UPt2Ge2 in I4/mmm / r2SCAN-L / density of states N(E) averaged over approximately EF ± 0.4 eV 0.957 states/eV per atom / maximum local spin moment 2.510 Bohr magnetons
V2GeO6 in C2/m, FM / MS-B86bl / density of states N(E) averaged over approximately EF ± 0.4 eV 0.317 states/eV per atom / spin polarisation in the vicinity of the Fermi level 99.88 % / maximum local spin moment 1.036 Bohr magnetons
Fe3NbTaCa in I4/mmm, using the CaTaNbRu3 cell parameters / HSE06 / density of states N(E) averaged over approximately EF ± 0.4 eV 0.550 states/eV per atom / spin polarisation in the vicinity of the Fermi level -7.11 % / maximum local spin moment 2.962 Bohr magnetons
NiCo3Lu2Si4 in I212121 / PBEsol / density of states N(E) averaged over approximately EF ± 0.4 eV 0.640 states/eV per atom / energy difference ΔE with respect to the C222 ordered configuration 2.336 meV atom⁻¹
TaS2 in Fmm2, relaxed from the Fmm2 structure / rVV10 / density of states N(E) averaged over approximately EF ± 0.4 eV 0.651 states/eV per atom
SnGa2Pd3Sr3 in Cm / PBEsol / density of states N(E) averaged over approximately EF ± 0.4 eV 0.458 states/eV per atom / energy difference ΔE with respect to the Amm2 ordered configuration -3.787 meV atom⁻¹
ordered TiS0.5Se1.5 in Pmm2, using the V2SSe3 cell parameters / SOGGA (remark: doubtful: the average over energy may be far from the value at the Fermi level itself, and can even change the other way) / density of states N(E) averaged over approximately EF ± 0.4 eV 0.486 states/eV per atom
V11Ni in Immm / HSE06 (remark: doubtful: the average over energy may be far from the value at the Fermi level itself, and can even change the other way) / density of states N(E) averaged over approximately EF ± 0.4 eV 0.851 states/eV per atom
Cu8GaGe2 in Immm / r²SCAN / density of states N(E) averaged over approximately EF ± 0.4 eV 0.265 states/eV per atom / modulus of rigidity (Hill average) 41.02 GPa / E_VRH 111.4 GPa / VRH Poisson's ratio 0.358 / longitudinal sound speed in the polycrystalline material 4.670 km s⁻¹ / S-wave velocity of the polycrystalline material 2.199 km s⁻¹
Ga2Mo in P6222, (0001) plane strained biaxially by +1.5% / PBEsol / density of states N(E) averaged over approximately EF ± 0.4 eV 0.451 states/eV per atom / ΔE vs. the undeformed cell 7.638 meV atom⁻¹ / mean biaxial stress (tension positive) 4.643 GPa
VNbS2Se2 in P-3m1, FM / rVV10 / density of states N(E) averaged over approximately EF ± 0.4 eV 0.620 states/eV per atom / spin polarisation in the vicinity of the Fermi level 13.25 % / maximum local spin moment 0.801 Bohr magnetons
CuPd2Cr in Fmmm / PBEsol (remark: doubtful: it relaxed to a cell whose proportions differ from the given one's by over 8%) / density of states N(E) averaged over approximately EF ± 0.4 eV 0.796 states/eV per atom / maximum local spin moment 2.720 Bohr magnetons